First-principles data

At the r²SCAN on HSE06 geometries level, the Va_Ga defect in wurtzite GaN (P63mc) (charge 0, spin 3/2, about C3v symmetry, nucleus: Ga with 4 N at 1.91 to 1.97 Å, 1.91 Å from the atom with the most spin, mean of 3 alike) (remark: the isotropic part lacks core polarization; in a test radical the isotropic part was over 25% off the all-electron value) shows a ⁶⁹Ga isotropic hyperfine coupling of -28.5 MHz and a dipolar hyperfine coupling T(⁶⁹Ga) (A∥ = A_iso + 2T) of 0.24 MHz.
According to PBEsol on HSE06 geometries, F on O's site next to Li on Zn's site in InGaZnO4 (P2/m) (Ga and Zn ordered in rows, charge +2, spin 1, on the O site with 3 In and 1 Zn at a mean 2.12 Å, about C1 symmetry, nucleus: Ga with 5 O at 1.85 to 2.09 Å, 1.97 Å from the atom with the most spin, mean of 2 alike) (remark: the isotropic part lacks core polarization) has a ⁶⁹Ga isotropic hyperfine coupling of -25.6 MHz and a dipolar hyperfine coupling T(⁶⁹Ga) (A∥ = A_iso + 2T) of 0.16 MHz.